First-principles data

With SevenNet-l3i5 (machine-learned potential), we obtain for Cu6AlSi (space group Pmm2) a lowest optical phonon at the zone centre (negative if imaginary) of 86.04 cm⁻¹.

With PET-OMat-S (machine-learned potential), we obtain for monoclinic C5 Si7 (space group Cm) a lowest optical phonon at the zone centre (negative if imaginary) of 88.68 cm⁻¹.

With PET-OMAD-S (machine-learned potential), we obtain for MgSnN2 (space group P3m1) a lowest optical phonon at the zone centre (negative if imaginary) of 128.7 cm⁻¹.

Calculations on ZrAlB4 (space group Pmmm) (+1% biaxial strain in the (001) plane) with PBE yield a lowest optical phonon at the zone centre (negative if imaginary) of 133.2 cm⁻¹.